Q: What does transition-state theory on optB88-vdW//r²SCAN+rVV10 give for the reaction [C4H12NSi]* + Ru(chd)(CO)3 → [C4H12NSi]Ru(chd)(CO)2* + CO (Ru(chd)(CO)3 = tricarbonyl(1,3-cyclohexadiene)ruthenium) at a full inhibitor layer of bis(dimethylamino)dimethylsilane (bound by SiMe2(NMe2)2 + H* → SiC4H12N* + C2H7N; 0.7 per nm²) on methylated a-SiO2 (SiOCH model) with 2.8 Si-CH3 and 1.4 OH per nm² (A = 1.45 nm², P = 10 Pa) (remark: not checked against measurements; an unconfirmed saddle; one patch of a glass that a learned potential made; the slab may have a lower form; with estimated vibrations)?
A: The common logarithm of the net per-site reaction rate in s⁻¹ at 150 °C, competition from other reactions ignored is -14.6, the common logarithm of the net per-site reaction rate in s⁻¹ at 250 °C, competition from other reactions ignored is -12.1 and the common logarithm of the net per-site reaction rate in s⁻¹ at 350 °C, competition from other reactions ignored is -10.3.